| formula | space group | system | theory | mean atomic volume [A^3/atom] |
|---|---|---|---|---|
| zirconium titanium tungsten nitride Zr₂TiWN₄ | #12 | biaxial ε∥ = -1%, (100) plane | PBEsol | 10.5 |